| Crystal | Case | Theory | Remark | Result |
|---|---|---|---|---|
| dissociation of adsorbed AlH3 into AlH2* and H* on Al-terminated Al3Ti(110) | - | harmonic transition-state theory on RPBE//rev-vdW-DF2 | - | log10 of the forward rate coefficient in s⁻¹ at 200 °C 9.5; log10 of the forward rate coefficient in s⁻¹ at 300 °C 10.2; log10 of the forward rate coefficient in s⁻¹ at 400 °C 10.6; base-10 logarithm of the per-site reverse rate constant in s⁻¹ at 300 °C and unit coverages 10.9; base-10 logarithm of the reactive sticking coefficient at 300 °C 0.0 |
| elementary step SiF2I2* → SiFI2* + F* on the Si-terminated (011) surface of PtSi (axes b < a < c) | - | harmonic transition-state theory on r²SCAN+rVV10//rev-vdW-DF2 | the same calculation in rev-vdW-DF2 missed its lab check on barriers; a lower path, on which other bonds change too, may exist; further bonds break past the saddle | log10 of the forward rate coefficient in s⁻¹ at 200 °C 5.1; log10 of the forward rate coefficient in s⁻¹ at 300 °C 6.4; log10 of the forward rate coefficient in s⁻¹ at 400 °C 7.4; base-10 logarithm of the per-site reverse rate constant in s⁻¹ at 300 °C and unit coverages -7.1; base-10 logarithm of the reactive sticking coefficient at 300 °C -6.2 |
| NH2NH(a) → NH2(a) + NH(a) on the molybdenum (110) surface | - | harmonic transition-state theory on optB88-vdW//rev-vdW-DF2 | the same calculation in rev-vdW-DF2 missed its lab check on barriers | log10 of the forward rate coefficient in s⁻¹ at 200 °C 10.2; log10 of the forward rate coefficient in s⁻¹ at 300 °C 10.8; log10 of the forward rate coefficient in s⁻¹ at 400 °C 11.3; base-10 logarithm of the per-site reverse rate constant in s⁻¹ at 300 °C and unit coverages -11.1 |
| the reaction CCCHCHC(C)CC* → CHCHCC* + CCCC* on Ru(10-15) | - | harmonic transition-state theory on optB88-vdW//rev-vdW-DF2 | the same calculation in rev-vdW-DF2 missed its lab check on barriers | log10 of the forward rate coefficient in s⁻¹ at 200 °C -0.9; log10 of the forward rate coefficient in s⁻¹ at 300 °C 1.7; log10 of the forward rate coefficient in s⁻¹ at 400 °C 3.5; base-10 logarithm of the per-site reverse rate constant in s⁻¹ at 300 °C and unit coverages 2.8 |
| Rh(111) surface reaction C4(star, ad) → CCC(ad) + C(ad) | star-C4: three bare carbon atoms around a fourth | harmonic transition-state theory on r²SCAN+rVV10//rev-vdW-DF2 | the same calculation in rev-vdW-DF2 missed its lab check on barriers; the slab's lower magnetic state isn't used | log10 of the forward rate coefficient in s⁻¹ at 200 °C 7.0; log10 of the forward rate coefficient in s⁻¹ at 300 °C 8.1; log10 of the forward rate coefficient in s⁻¹ at 400 °C 8.9; base-10 logarithm of the per-site reverse rate constant in s⁻¹ at 300 °C and unit coverages -0.4 |
| the reaction CH3C(CH)CH3* → CH3C(C)CH3* + H* on Ni(111) | - | harmonic transition-state theory on optB88-vdW//rev-vdW-DF2 | the same calculation in rev-vdW-DF2 missed its lab check on barriers | log10 of the forward rate coefficient in s⁻¹ at 200 °C 11.1; log10 of the forward rate coefficient in s⁻¹ at 300 °C 11.6; log10 of the forward rate coefficient in s⁻¹ at 400 °C 11.9; base-10 logarithm of the per-site reverse rate constant in s⁻¹ at 300 °C and unit coverages 7.0 |
| CH3NCH_ad → CH3NC_ad + H_ad on Al-terminated γ-TiAl (110) | - | harmonic transition-state theory on r²SCAN+rVV10//rev-vdW-DF2 | the same calculation in rev-vdW-DF2 missed its lab check on barriers; the slab's lower magnetic state isn't used | log10 of the forward rate coefficient in s⁻¹ at 200 °C 11.7; log10 of the forward rate coefficient in s⁻¹ at 300 °C 12.0; log10 of the forward rate coefficient in s⁻¹ at 400 °C 12.2; base-10 logarithm of the per-site reverse rate constant in s⁻¹ at 300 °C and unit coverages 7.0 |
| loss of one H atom from adsorbed CH3C(CH3)OH to the Cu(111) surface, leaving CH3C(CH2)OH* and H* | - | harmonic transition-state theory on rev-vdW-DF2 | this method missed its lab check on barriers | log10 of the forward rate coefficient in s⁻¹ at 200 °C 10.9; log10 of the forward rate coefficient in s⁻¹ at 300 °C 11.5; log10 of the forward rate coefficient in s⁻¹ at 400 °C 11.9; base-10 logarithm of the per-site reverse rate constant in s⁻¹ at 300 °C and unit coverages 7.8 |
| reaction Ir(acac)3* → Ir(acac)2* + acac* on Ir(111) precovered with 1.2 acac per nm² | 1.61 nm² cell, acac: acetylacetonate | harmonic transition-state theory on r²SCAN+rVV10//rev-vdW-DF2 | the same calculation in rev-vdW-DF2 missed its lab check on clean surfaces' barriers; the barrier may be far too high, as the path may not begin at the reactant's lowest pose; DFT didn't follow the whole path; may be too fast, as any rise to the separated fragments isn't counted | log10 of the forward rate coefficient in s⁻¹ at 200 °C -0.9; log10 of the forward rate coefficient in s⁻¹ at 300 °C 1.7; log10 of the forward rate coefficient in s⁻¹ at 400 °C 3.5 |
| Al(CH3)3Br(a) → Al(CH3)2Br(a) + CH3(a) on the tungsten (110) surface | - | harmonic transition-state theory on rev-vdW-DF2 | this method missed its lab check on barriers; a bond is so stretched that an adsorbate may be little more than its pieces; a reactant or product has no intact minimum | log10 of the forward rate coefficient in s⁻¹ at 200 °C 12.4; log10 of the forward rate coefficient in s⁻¹ at 300 °C 12.4; log10 of the forward rate coefficient in s⁻¹ at 400 °C 12.5 |
| the reaction CH3NCH* → CH3N* + CH* on Si-terminated Mo3Si(110) | - | harmonic transition-state theory on RPBE//rev-vdW-DF2 | - | log10 of the forward rate coefficient in s⁻¹ at 200 °C 4.0; log10 of the forward rate coefficient in s⁻¹ at 300 °C 5.7; log10 of the forward rate coefficient in s⁻¹ at 400 °C 6.9; base-10 logarithm of the per-site reverse rate constant in s⁻¹ at 300 °C and unit coverages 3.1 |
| dissociation of adsorbed C2 into 2 C adatoms on Al/Ni-terminated NiAl(110) | - | harmonic transition-state theory on optB88-vdW//rev-vdW-DF2 | the same calculation in rev-vdW-DF2 missed its lab check on barriers; a much lower path may exist | log10 of the forward rate coefficient in s⁻¹ at 200 °C -8.0; log10 of the forward rate coefficient in s⁻¹ at 300 °C -4.3; log10 of the forward rate coefficient in s⁻¹ at 400 °C -1.7; base-10 logarithm of the per-site reverse rate constant in s⁻¹ at 300 °C and unit coverages -1.4 |
| the reaction CoCp(CO)2* → CoCp(CO)* + CO* on Al/Co-terminated CoAl(110) | - | harmonic transition-state theory on optB88-vdW//rev-vdW-DF2 | the same calculation in rev-vdW-DF2 missed its lab check on barriers; the program warned about an electronic state; it probably has a faster way to split | log10 of the forward rate coefficient in s⁻¹ at 200 °C 12.0; log10 of the forward rate coefficient in s⁻¹ at 300 °C 12.0; log10 of the forward rate coefficient in s⁻¹ at 400 °C 12.1; base-10 logarithm of the per-site reverse rate constant in s⁻¹ at 300 °C and unit coverages 5.4; base-10 logarithm of the reactive sticking coefficient at 300 °C 0.0 |
| the reaction CH2CHCH2* → CH2CHCH* + H* on Al/Rh-terminated RhAl(110) | - | harmonic transition-state theory on optB88-vdW//rev-vdW-DF2 | the same calculation in rev-vdW-DF2 missed its lab check on barriers | log10 of the forward rate coefficient in s⁻¹ at 200 °C 2.3; log10 of the forward rate coefficient in s⁻¹ at 300 °C 4.1; log10 of the forward rate coefficient in s⁻¹ at 400 °C 5.4; base-10 logarithm of the per-site reverse rate constant in s⁻¹ at 300 °C and unit coverages 8.3 |
| reaction Co(CO)4* → Co(CO)3* + CO* on Si-terminated CoSi2(111) precovered with 3.6 CO per nm² | 1.12 nm² surface supercell | harmonic transition-state theory on optB88-vdW//rev-vdW-DF2 | the same calculation in rev-vdW-DF2 missed its lab check on clean surfaces' barriers; the barrier may be far too high, as the top wasn't joined to the reactant; no saddle, as the path falls straight to the products; may be too fast, as any rise to the separated fragments isn't counted | log10 of the forward rate coefficient in s⁻¹ at 200 °C 10.8; log10 of the forward rate coefficient in s⁻¹ at 300 °C 11.2; log10 of the forward rate coefficient in s⁻¹ at 400 °C 11.4; log10 of the reactive sticking coefficient at 300 °C, neglecting site blocking by the layer 0.0 |
| reaction SiH* → H* + Si* on Ru/Si-terminated CsCl-type RuSi(110) | - | harmonic transition-state theory on r²SCAN+rVV10//rev-vdW-DF2 | the same calculation in rev-vdW-DF2 missed its lab check on barriers | log10 of the forward rate coefficient in s⁻¹ at 200 °C 8.0; log10 of the forward rate coefficient in s⁻¹ at 300 °C 9.0; log10 of the forward rate coefficient in s⁻¹ at 400 °C 9.7; base-10 logarithm of the per-site reverse rate constant in s⁻¹ at 300 °C and unit coverages 10.8 |